- monoclinic Nb₃Mo₅CN₇ (space group Pm), neutral Nb-on-Mo antisite (site 1 of 5), 32-atom cell: r2SCAN mean outward relaxation of the nearest neighbours around the defect 0.023 Å, largest atomic shift in the host crystal 0.032 Å
- trigonal MgPb₂S₂Se (space group P3m1), neutral S vacancy (next to 6 Pb), 24-atom cell: HSE06 mean outward relaxation of the nearest neighbours around the defect -0.080 Å, largest atomic shift in the host crystal 0.115 Å
- trigonal NbTi₂Si₂C₅ (space group P3m1), neutral C-on-Si antisite (site 1 of 2), 30-atom cell: r2SCAN mean outward relaxation of the nearest neighbours around the defect -0.244 Å, largest atomic shift in the host crystal 0.362 Å
- SrAlVO5 (space group C2/c), neutral Sr vacancy, 32-atom cell: r2SCAN mean outward relaxation of the nearest neighbours around the defect 0.057 Å, largest atomic shift in the host crystal 0.190 Å
- PuB2C (space group R-3m), neutral Pu vacancy (15-fold site), 24-atom cell: PBEsol mean outward relaxation of the nearest neighbours around the defect 0.048 Å, largest atomic shift in the host crystal 0.163 Å
- cubic barium iron tantalate (space group Fm3̄m), neutral Ta vacancy, 40-atom cell: r2SCAN (remark: not the ground state) mean outward relaxation of the nearest neighbours around the defect 0.310 Å, largest atomic shift in the host crystal 0.310 Å
- rhombohedral Al₄B₃P₃As₄ (space group R3m), neutral P vacancy (site 1 of 3), 56-atom cell: r2SCAN mean outward relaxation of the nearest neighbours around the defect -0.272 Å, largest atomic shift in the host crystal 0.417 Å
- BaPdZnAl (space group R3m), neutral Pd-on-Zn antisite, 32-atom cell: r2SCAN mean outward relaxation of the nearest neighbours around the defect 0.023 Å, largest atomic shift in the host crystal 0.273 Å
- monoclinic ordered Ga₀.₈Al₀.₂Sb (space group Cm), neutral Ga-on-Sb antisite (site 5 of 5), 30-atom cell: PBEsol mean outward relaxation of the nearest neighbours around the defect -0.177 Å, largest atomic shift in the host crystal 0.197 Å
- rhombohedral PtCu₃Al₃ (space group R3m), neutral Al vacancy (next to 6 Al and 6 Cu), 28-atom cell: r2SCAN mean outward relaxation of the nearest neighbours around the defect -0.002 Å, largest atomic shift in the host crystal 0.052 Å
- hexagonal ordered Ta₀.₅Nb₀.₅N (space group P6̄2m), neutral Ta vacancy (site 2 of 2), 36-atom cell: r2SCAN mean outward relaxation of the nearest neighbours around the defect 0.118 Å, largest atomic shift in the host crystal 0.158 Å
- In4Se3S (space group R3m), neutral In-on-Se antisite (site 1 of 3), 32-atom cell: r2SCAN+D3(BJ) mean outward relaxation of the nearest neighbours around the defect -0.088 Å, largest atomic shift in the host crystal 0.094 Å
- monoclinic AgBi₂F₈ (space group C2/m), neutral F vacancy (next to 2 Ag), 33-atom cell: r2SCAN mean outward relaxation of the nearest neighbours around the defect 0.016 Å, largest atomic shift in the host crystal 0.390 Å
- Y4S3O4 (space group Amm2), neutral Y vacancy (site 3 of 3), 33-atom cell: r2SCAN mean outward relaxation of the nearest neighbours around the defect 0.291 Å, largest atomic shift in the host crystal 0.895 Å
- monoclinic LiH₃Se₂O₆ (space group Pc), neutral O vacancy (site 4 of 6), 48-atom cell: HSE06 mean outward relaxation of the nearest neighbours around the defect -0.640 Å, largest atomic shift in the host crystal 0.853 Å
- trigonal ordered InAs₀.₂₅Sb₀.₇₅ (space group P3m1), neutral Sb vacancy (site 1 of 3), 32-atom cell: r2SCAN mean outward relaxation of the nearest neighbours around the defect -0.174 Å, largest atomic shift in the host crystal 0.490 Å
- rhombohedral Ca₂PdAl₃ (space group R3̄m), neutral Al vacancy, 24-atom cell: r2SCAN mean outward relaxation of the nearest neighbours around the defect 0.059 Å, largest atomic shift in the host crystal 0.147 Å
- orthorhombic TiCuAl₆ (space group Cmmm), neutral Ti vacancy, 32-atom cell: r2SCAN mean outward relaxation of the nearest neighbours around the defect -0.019 Å, largest atomic shift in the host crystal 0.072 Å
- trigonal HfNb₂V₃N₆ (space group P3m1), neutral Hf vacancy, 48-atom cell: r2SCAN mean outward relaxation of the nearest neighbours around the defect 0.020 Å, largest atomic shift in the host crystal 0.069 Å
- tetragonal LiYB₄H₁₆ (space group P4̄2m), neutral B vacancy, 44-atom cell: r2SCAN+D3(BJ) mean outward relaxation of the nearest neighbours around the defect -0.477 Å, largest atomic shift in the host crystal 1.506 Å
- monoclinic In₅GaN₆ (space group P2), neutral N vacancy (next to 4 In), 24-atom cell: r2SCAN mean outward relaxation of the nearest neighbours around the defect -0.045 Å, largest atomic shift in the host crystal 0.074 Å
- Pb8S3SeTe4 (space group R-3m), neutral Se-on-Pb antisite (next to 3 S and 3 Te), 32-atom cell: r2SCAN mean outward relaxation of the nearest neighbours around the defect 0.115 Å, largest atomic shift in the host crystal 0.289 Å
- cubic VRhSb (space group F4̄3m), neutral Rh vacancy, 24-atom cell: r2SCAN mean outward relaxation of the nearest neighbours around the defect -0.136 Å, largest atomic shift in the host crystal 0.311 Å
- Co2NiCuAl4 (space group P4/mmm), neutral Ni-on-Cu antisite, 32-atom cell: PBEsol mean outward relaxation of the nearest neighbours around the defect -0.025 Å, largest atomic shift in the host crystal 0.025 Å